First-principles data

formula	system	method	remark	core-level Ni 2p3/2 binding-energy shift (relative to the substrate's own line) [eV]
bare NiSi(010), in the setting Pnma, whose b is the shortest axis	Ni atom (in C3NiO3; bonded to 3 C, and to Si and 2 Ni of the surface) of reacted Ni(CO)4 (split into C3NiO3 (on Ni and Si) and CO (on Ni)), coverage 0.89 per nm²	PBEsol ΔSCF on r2SCAN+rVV10 geometries	its lab check passed, but had no case like this; the thin slab distorts; the surface is metastable, as it has a lower form; other products may be lower; less sure for a transition metal in a compound	0.48